* unsupported 8-cation-layer (011) slab cleaved from ferroelectric o-ZrO2 (Pca21), polar c axis, +3% in-plane biaxial strain, 1 OH⁻ on the P+ face and 1 H⁺ on the P− face per 40 Å²: r2SCAN+rVV10 (remark: not checked against measurements; includes the effect of the field from its faces' net charge; rough, as the bare film leaves this phase) H2O uptake energy of the bare film, normalised to the number of charge pairs placed on its faces (negative if favourable) -1.067 eV
* unsupported 6-cation-layer (001) slab cleaved from ferroelectric o-Hf0.5Zr0.5O2 (Pca21), [001] polar axis, alternating Hf/Zr cation planes, OH⁻ adsorption on the positive face and H⁺ adsorption on the negative face, 2 of each per 53 Å² (1×2) cell: one-shot HSE06 on r2SCAN+rVV10 orbitals and geometries (remark: not checked against measurements; rough, as the bare film leaves this phase) H2O uptake energy of the bare film, normalised to the number of charge pairs placed on its faces (negative if favourable) -0.978 eV
* unsupported 8-cation-layer (011) slab cleaved from ferroelectric o-HfO2 (Pca21), P ∥ c, 1 H2O(ads) per face and 1 H⁺ transferred (+ face → − face) per 37 Å² cell: LDA on r2SCAN+rVV10 geometries (remark: not checked against measurements; rough, as the bare film leaves this phase) ΔE per cell for H2O uptake by the bare film (ΔE < 0 is favorable) -3.439 eV